With r²SCAN+rVV10, we obtain for a free-standing (-111) film of 5 cation layers cut from monoclinic (P21/c) HfO2 (with 4 × (O replaced by 2 F) on each face per 44 Å² cell) (remark: not checked against measurements) a ⟨d_bond⟩ in cation layer 1 from the surface (both faces averaged) of 2.097 angstrom, a ⟨d_bond⟩ in cation layer 2 from the surface (both faces averaged) of 2.122 angstrom and a ⟨d_bond⟩ in cation layer 3 from the surface (both faces averaged) of 2.125 angstrom.

Calculations on a free-standing (110) film of 6 cation layers cut from tetragonal (P42/nmc) ZrO2 (indexed on a 3.6 × 3.6 × 5.2 Å cell, 2×1 cell, bare, held to its symmetry) with r²SCAN+rVV10 (remark: not checked against measurements; keeps its phase only while its symmetry is held) yield a ⟨d_bond⟩ in cation layer 1 from the surface (both faces averaged) of 2.083 angstrom, a ⟨d_bond⟩ in cation layer 2 from the surface (both faces averaged) of 2.137 angstrom and a ⟨d_bond⟩ in cation layer 3 from the surface (both faces averaged) of 2.152 angstrom.